PBEsol run on NaLiNb2O6 (R3m) (remark: doubtful: the cell and its end members may not have kept one structure) finished: energy relative to the composition-weighted average of NaNbO3 and LiNbO3 in their R3m forms = 2.011 meV per atom